First-principles data

crystal, space group, method, remark, result
TiMgN2, I41/amd, DFT-HSE06, -, electronic permittivity 9.47; refractive index 3.08; birefringence 0.154; reflectance below the gap 0.259; electronic polarisability 6.83 Å³ per formula unit
Ba6PN2F3, C2/m, r2SCAN and r2SCAN+rVV10, has imaginary modes, electronic permittivity 5.33; refractive index 2.31; birefringence 0.253; reflectance below the gap 0.157; electronic polarisability 41.4 Å³ per formula unit; highest polar longitudinal frequency 382 cm-1